First-principles data

* Ru2Al3 [I4/mmm], Fe migration by the vacancy mechanism, on Al's site, paired with a vacancy of Al: DFT (r2SCAN) Bader charge of Fe (at the transition state) 0.14 e, magnetic moment of Fe (at the transition state) 3.06 μB, relaxation volume (at the transition state) -7.0 Å³, shortest Fe-Ru distance (at the transition state) 2.49 Å, shortest Fe-Al distance (at the transition state) 2.55 Å